Task: estimate the r2SCAN meta-GGA result for Ga$_{2}$Zr$_{3}$ (P4/mbm, No. 127).
Answer: K$_{0}$ 116 GPa

Task: estimate the r2SCAN+rVV10 result for Zn$_{5}$Te$_{4}$Se (Imm2, No. 44).
Answer: K$_{0}$ 55 GPa

Q: What does r2SCAN meta-GGA give for FeTeSe (P2$_{1}$3, No. 198)?
A: The K$_{0}$ is 45 GPa.

Task: estimate the r2SCAN meta-GGA result for Ru$_{4}$CeP$_{12}$ (Im$\bar{3}$, No. 204).
Answer: K$_{0}$ 174 GPa

Q: What does r2SCAN+rVV10 give for Nb3SbTe3 (P21/m)?
A: The K$_{0}$ is 67 GPa.

Q: What does r2SCAN meta-GGA give for IrNi$_{3}$ (I4/mmm, No. 139)?
A: The K$_{0}$ is 243 GPa.

Q: What does r2SCAN meta-GGA give for Cd$_{2}$Hg$_{2}$MgTe$_{5}$ (I$\bar{4}$m2, No. 119)?
A: The K$_{0}$ is 40 GPa.

Q: What does r2SCAN meta-GGA give for Sc2Au (Pnma)?
A: The K$_{0}$ is 91 GPa.